Compound & Symmetry & System & Functional & Remark & ΔE$_{sub}$ [eV] \\
\hline
K$_{3}$Ir$_{2}$O$_{6}$ & No. 148 & Ba incorporated on the K sublattice ($\mathrm{Ba_{K}}$), 1 in 12 & PET-OMat-S (machine-learned potential) & - & -2.13 \\
TaNb$_{2}$Mo$_{3}$ & No. 65 & Hf incorporated on the Mo sublattice ($\mathrm{Hf_{Mo}}$) (next to 4 Mo and 4 Nb), 1 in 12 & BEEF-vdW & doubtful: it includes the strain energy of another functional's geometry & 0.40 \\
SnGeSe$_{3}$ & No. 162 & Bi incorporated on the Sn sublattice ($\mathrm{Bi_{Sn}}$), 1 in 6 & optB88-vdW & doubtful: it includes the strain energy of another functional's geometry & -0.07 \\
HfTiV2Ge2 & I4mm & Ta substituting for V, 1 in 10 & DFT (LDA) & doubtful: it includes the strain energy of another functional's geometry & 0.14 \\
CdI2-type SiS2 & P-3m1 & Te substituting for S, 1 in 48 & rVV10 & - & 1.67 \\
Zr$_{4}$C$_{2}$SbS & No. 187 & Sc incorporated on the Zr sublattice ($\mathrm{Sc_{Zr}}$) (site 1 of 2), 1 in 16 & DFT-HSE06 & - & -0.03 \\
Zr5BSn3 & P63/mcm & Bi substituting for Sn, 1 in 12 & DFT-HSE06 & doubtful: it includes the strain energy of another functional's geometry & 0.22 \\
SrO6Cl2 & Fdd2 & S substituting for Cl, 1 in 8 & mBEEF & doubtful: it includes the strain energy of another functional's geometry & -4.03 \\
Sc2C & P-3m1 & Na substituting for Sc, 1 in 18 & DFT-PBEsol & - & 2.53 \\
tetragonal SrTiO3 & I4/mcm & Ca substituting for Ti, 1 in 8 & DFT-r2SCAN & - & 7.31 \\
Ga$_{5}$AlAs$_{5}$Sb & No. 6 & Pb incorporated on the Al sublattice ($\mathrm{Pb_{Al}}$), 1 in 4 & vdW-DF3-opt2 & doubtful: it includes the strain energy of another functional's geometry & 1.81 \\
Pd$_{2}$NiAg$_{3}$Sn$_{2}$ & No. 6 & Pt incorporated on the Pd sublattice ($\mathrm{Pt_{Pd}}$) (site 2 of 2), 1 in 8 & DFT-r2SCAN & - & 0.13 \\
Fe3Al2Si3 & P-1 & Sn substituting for Si (6-fold site), 1 in 12 & OFR2 & doubtful: it includes the strain energy of another functional's geometry & 1.50 \\
CrCuAl$_{2}$ & No. 123 & vanadium incorporated on the Cr sublattice, 1 in 8 & DFT-r2SCAN & doubtful: it relaxed to a cell whose proportions differ from the given one's by over 8% & -0.42 \\
Hf$_{3}$N & No. 167 & Zr incorporated on the Hf sublattice ($\mathrm{Zr_{Hf}}$), 1 in 24 & optB88-vdW & doubtful: it includes the strain energy of another functional's geometry & 0.09 \\
K$_{2}$NaIrCl$_{6}$ & No. 87 & F incorporated on the Cl sublattice ($\mathrm{F_{Cl}}$) (2-fold site), 1 in 18 & DFT-HSE06 & doubtful: it includes the strain energy of another functional's geometry & -1.36 \\
Ga5Al3PAs7 & P1 & Se substituting for As (site 6 of 7), 1 in 14 & DFT (LDA) & doubtful: it includes the strain energy of another functional's geometry & 0.35 \\
FeSi$_{2}$ (iron disilicide) & No. 123 & Ru incorporated on the Fe sublattice ($\mathrm{Ru_{Fe}}$), 1 in 8 & DFT-r2SCAN & - & -0.33 \\
ordered In$_{0.375}$Ga$_{0.25}$Al$_{0.375}$As & No. 8 & Sn incorporated on the Ga sublattice ($\mathrm{Sn_{Ga}}$) (site 1 of 2), 1 in 6 & DFT-HSE06 & doubtful & 1.54 \\
Ta$_{2}$Ru & No. 164 & Os incorporated on the Ru sublattice ($\mathrm{Os_{Ru}}$), 1 in 12 & PET-OMat-S (machine-learned potential) & - & -0.11 \\
Sc$_{3}$NiZn$_{2}$ & No. 12 & Pt incorporated on the Ni sublattice ($\mathrm{Pt_{Ni}}$), 1 in 4 & optB88-vdW & doubtful: it includes the strain energy of another functional's geometry & -1.74 \\
orthorhombic copper germanium selenide & - & P incorporated on the Se sublattice ($\mathrm{P_{Se}}$) (next to 3 Cu and 1 Ge), 1 in 15 & vdW-DF2 & doubtful: it includes the strain energy of another functional's geometry & 0.49 \\
RuRh$_{2}$NiAl$_{4}$ & No. 38 & Li incorporated on the Ni sublattice ($\mathrm{Li_{Ni}}$), 1 in 4 & DFT-r2SCAN & - & 0.93 \\
Co4PtNiAl2 & C2/m & Zn substituting for Al, 1 in 8 & MACE-MPA-0 (machine-learned potential) & - & 1.11 \\